Calculated properties

At the DFT (LDA) level, CaMgTi4O8 in Amm2 (remark: doubtful: it includes the strain energy of another functional's geometry) shows an energy of mixing from CaTi2O4 and MgTi2O4 in the Cmcm structure of 9.872 meV/atom.